Computed values

HSE06-D3(BJ)//r2SCAN+rVV10 gives the ligand transfer F* + GeCl4 → Cl* + GeFCl3, which hands Cl to a top Mg atom (originally bonded to 5 F) on MgF2(110) (1.58 nm² cell) (remark: not checked against measurements) an energy of adsorption before the reaction step (negative if bound) of -0.84 eV.
rev-vdW-DF2//r2SCAN+rVV10 gives the ligand transfer F* + TaCl5 → Cl* + TaFCl4, which hands Cl to a top Zn atom (originally bonded to 4 F and 1 O) on fluorinated hexagonal wurtzite (P6_3mc) ZnO(10-10) with 11.9 F/nm² (lateral cell area of 1.34 nm²) (remark: not checked against measurements; the surface is metastable, as it has a lower form) an energy of adsorption before the reaction step (negative if bound) of -1.37 eV, a ΔE (separated reactants → separated products) of -0.80 eV, a ΔE_rxn (separated reactants → adsorbed products, before desorption) of -1.60 eV and an energy change on desorption of the gaseous product of 0.80 eV.
r2SCAN+rVV10 gives the reaction N-H* + AlMe2Cl → N-AlMe2* + HCl (first ligand exchange) on NH₂/NH-terminated β-Si₃N₄(0001) (6.0 and 6.0 nm⁻², respectively) (periodic cell with a 1.50 nm² cross section) (remark: not checked against measurements) an energy change on reactant adsorption (adsorbed minus separated) of -1.80 eV, a reaction energy with reactants and products at infinite separation of 0.24 eV, an energy of reaction ΔE_r at the most favourable site studied (reactants and products both separated) of 0.14 eV, an energy of the adsorbed products relative to the separated reactants, prior to desorption of -0.05 eV and an energy required to desorb the gaseous product of 0.29 eV.
r2SCAN+rVV10 predicts that the reaction GaCl3(g) + NH2* → NH(GaCl2)* + HCl(g) (exchange with a surface group; the two bonds swap partners) at a surface Ga atom on otherwise unpassivated GaN(10-10) surface (H on an adjacent N, 1.32 nm² surface cell) (remark: not checked against measurements) has an energy of adsorption before reaction, with negative values for bound states of -2.87 eV.